Simulation summary

## NbSbO$_{4}$F$_{2}$ (space group I2$_{1}$2$_{1}$2$_{1}$), temperature: 1200
PET-MAD corrected by r²SCAN, by classical dynamics at 300 K results
linear thermal expansion at 300 K in dynamics under a potential corrected by DFT: 3.2 10⁻⁶/K

## zircon-type SmVO$_{4}$, temperature: 1200
PET-OMat corrected by r²SCAN, by classical dynamics at 300 K results
linear thermal expansion at 300 K in dynamics under a potential corrected by DFT: 5.1 10⁻⁶/K

## CsWSbO6 (space group Ima2), temperature: 1200
PET-MAD corrected by r²SCAN, by classical dynamics at 300 K results
linear thermal expansion at 300 K in dynamics under a potential corrected by DFT: 5.8 10⁻⁶/K

## La$_{2}$O$_{2}$(SO$_{4}$) (space group C2/c)
PET-MAD corrected by r²SCAN, by classical dynamics at 300 K results
linear thermal expansion at 300 K in dynamics under a potential corrected by DFT: 12.9 10⁻⁶/K

## Ba2SrTi3O9 (space group Cmm2)
PET-MAD corrected by r²SCAN, by classical dynamics at 300 K results
linear thermal expansion at 300 K in dynamics under a potential corrected by DFT: 5.2 10⁻⁶/K